Calculated properties

Task: estimate the r2SCAN result for an O atom (bonded to 4 In; 3.70 Å from the defect) at an O vacancy (charge +2; the missing O was bonded to 3 In and 1 Ga; nearest metals In at 2.0 Å, In at 2.2 Å, Ga at 2.8 Å, In at 2.8 Å and In at 3.5 Å) in amorphous InGaZnO<sub>4</sub> generated with a cooling rate of 270 K/ps (remark: such values missed their lab check; a learned potential made the glass; the structure isn't a minimum in HSE06; includes a lasting rearrangement of the glass).
Answer: oxygen-17 quadrupolar coupling C_Q -2.49 MHz and electric field gradient asymmetry parameter 0.41